Computed values

We ran MACE-MPA-0 (machine-learned potential) on Pt2CuGa (space group Pmmm) and found that its mean atomic volume is 14.3 Å^3/atom.